Compound & Case & Functional & Remark & Zero-point vibrational energy (ZPVE) correction to the barrier height from the adsorbed state [eV] & ΔZPE for co-adsorption of both molecules prior to reaction [eV] \\
\hline
TMS-functionalized amorphous SiO2 with 2.1 O-TMS groups/nm² and 2.1 OH groups/nm² & etch step (*O)3Si(OH) + HF(g) + NH3(g) → (*O)2SiF(OH) + *OH + NH3(g) (HF breaking the Si-O back bond, with NH3 as the proton's relay), at the Si that starts bonded to O at 1.60, O at 1.61, O at 1.62 and O at 1.65 Å, whose 1.61 Å bond breaks, 1.45 nm² cell & r2SCAN+rVV10 & a proton is already shared or passed in the adsorbed state; one patch of a glass that a learned potential made; one site of one small amorphous model & -0.02 & 0.20 \\